First-principles data

Compound, Space group, Theory, Remark, Average altermagnetic spin splitting (HSE06) [eV]
monoclinic Cu2CrO5, C2/c, hybrid DFT (HSE06), -, 0.062
tetragonal BaCoO2, I-42d, hybrid DFT (HSE06), -, 0.005
YTi2O5, Pmn21, hybrid DFT (HSE06), -, 0.001
monoclinic CsRbCu4F12, C2, hybrid DFT (HSE06), -, 0.074
Ca2RuSbO7, Imma, hybrid DFT (HSE06), -, 0.055
tetragonal CuHgO2, I41/a, hybrid DFT (HSE06), -, 0.084
tetragonal LaFeN2, I-42d, hybrid DFT (HSE06), -, 0.069
tetragonal ZnMnO2, I-42d, a study of an altermagnet's splitting in HSE06 (with r²SCAN's k-mesh correction), from a coarse k-mesh, 0.016
monoclinic Co2O(AsO4), C2/c, a study of an altermagnet's splitting in HSE06 (with r²SCAN's k-mesh correction), from a coarse k-mesh, 0.059
monoclinic Na2CuCoF6, P21/c, hybrid DFT (HSE06), -, 0.017
monoclinic La2Y2MnFe3O12, P21/c, hybrid DFT (HSE06), -, 0.043
tetragonal LiMnF4, I41md, a test of r²SCAN+U's magnetic order (no splitting calculated), not an altermagnet, 0.000
rhombohedral YCrO3, R3c, hybrid DFT (HSE06), -, 0.027
hexagonal VI3, P63/mcm, a test of r²SCAN+U+rVV10's magnetic order (no splitting calculated), not an altermagnet, 0.000
monoclinic NaNiO2, C2/c, a test of r²SCAN's magnetic order (no splitting calculated), -, 0.000
SrPrEuNbO6, P-1, a test of r²SCAN's magnetic order (no splitting calculated), not an altermagnet, 0.000
Ba2Mn2OSe2F2, I4/mmm, a test of r²SCAN's magnetic order (no splitting calculated), -, 0.000
tetragonal TiRuO4, I41/a, hybrid DFT (HSE06), -, 0.117
NiOsO4, I41md, a test of r²SCAN+U's magnetic order (no splitting calculated), not an altermagnet, 0.000
hexagonal Cu3MnScHfO6, P6322, hybrid DFT (HSE06), -, 0.011
tetragonal Fe2O(PO4), I41md, hybrid DFT (HSE06), -, 0.305
orthorhombic CuSiO3, Pmma, a test of r²SCAN+U+rVV10's magnetic order (no splitting calculated), "not an altermagnet, but too close in energy to one to be ranked", 0.000
monoclinic Nd2CuTiO6, P21/c, a test of r²SCAN's magnetic order (no splitting calculated), -, 0.000
tetragonal AgNiF4, I41md, hybrid DFT (HSE06), -, 0.045